Simulation summary

Crystal & Symmetry & Case & Functional & Remark & Surface energy [J/m2] \\
\hline
HfZrCN & I-4m2 & (100)-oriented surface, film thickness 9.2 Å & HSE06 & doubtful: it includes the strain energy of another functional's geometry & 1.58 \\
Ti$_5$Pd & P4/mmm & (110)-oriented surface, film thickness 6.1 Å & r2SCAN+rVV10 & - & 2.04 \\
Nb$_4$SnC$_2$S & P-6m2 & (11-20)-oriented surface, film thickness 8.1 Å & PBEsol & - & 2.31 \\
AgCuAl & I4mm & (100)-oriented surface, film thickness 4.7 Å & PBEsol & - & 1.48 \\